First-principles data

Within RPBE, Ge [Fd-3m] (uniaxial tension along [100] superimposed on a constant hydrostatic pressure of 4 GPa, other stress components relaxed, stress and strain relative to the hydrostatic state) is found to have a tensile Cauchy stress σ at a strain of 15% of 12.5 GPa, a tensile Cauchy stress σ at a strain of 17.5% of 13.8 GPa, a tensile Cauchy stress σ at a strain of 20% of 14.9 GPa, a tensile Cauchy stress σ at a strain of 22.5% of 15.6 GPa, a tensile Cauchy stress σ at a strain of 23.6% of 15.7 GPa and a tensile Cauchy stress σ at a strain of 25% of 15.6 GPa.